DFT results

Crystal; System; Method; Remark; ΔΔE_TS (covered − clean, each vs. gas phase) [eV]
reaction Rh(acac)(cod)* → Rh(CH3C(O)CHC(CH2)O)(cod)* + H* on Rh(211) precovered with 5.6 Al per nm²; 1.78 nm² cell, acac: acetylacetonate, cod: 1,5-cyclooctadiene; r²SCAN+rVV10//rev-vdW-DF2; "the same calculation in rev-vdW-DF2 missed its lab check on clean surfaces' barriers; the clean surface was searched harder than the layer; the slab's lower magnetic state isn't used"; 0.69